Computed values

a 6-atom Re cluster on α-cristobalite SiO2(101) with 4.9 single silanols per nm², lowest form found, unreacted with the surface by HSE06+D3(BJ)//r²SCAN+rVV10 (remark: the same calculation in r2SCAN+rVV10 missed its lab check; may include a change of the surface itself; rests on an intact structure that is metastable against reacting with the surface) -> island binding energy per atom with respect to well-separated adatoms (> 0 if bound) 3.53 eV, average energy per atom needed to remove all atoms of the cluster from the surface to vacuum as free atoms 3.97 eV, energy required to break up into separate 4- and 2-atom clusters on the surface 8.19 eV